Within LDA, glaserite-type K₃NaSe₂O₈ [P3̄m1] (uniaxial strain ∥ [11̄00]: -1.5%) (remark: doubtful) is found to have a hole effective mass m_h* harmonically averaged over directions of 3.265 m_e.
KScTi₂O₆ [P4/mmm] was studied in r²SCAN, where its wavenumber of the lowest-lying optical phonon at the Brillouin zone centre (negative if imaginary) equals -264.5 cm⁻¹.
Within mBJ, WSiO4 [I-4m2] (remark: doubtful) is found to have a hole effective mass m_h* harmonically averaged over directions of 4.410 m_e.
CaHfTa₂O₈ [P2] (under uniaxial strain of -2.4% in the [001] direction, other dimensions fixed) was studied in HSE06@PBE, where its theoretical minimum direct energy gap equals 6.018 eV.
Within PBEsol, spinel copper(II) aluminate (lattice parameters set to CuCr₂O₄ values) (remark: doubtful) is found to have a D(E) averaged from about 0.4 eV below to about 0.4 eV above E_F of 0.461 states/eV per atom, a DOS spin polarization near E_F of -75.94 % and a maximum local spin moment of 0.624 Bohr magnetons.
Within r²SCAN, In3GaO6 [R3] is found to have an electron effective mass of 0.18 m_e.
Within LDA, HgCdSeTe [R3m] is found to have a wavenumber of the lowest-lying optical phonon at the Brillouin zone centre (negative if imaginary) of 24.31 cm⁻¹.
Within PBEsol, Cd₂SnSiO₆ [R3] is found to have a theoretical minimum direct energy gap of 1.678 eV.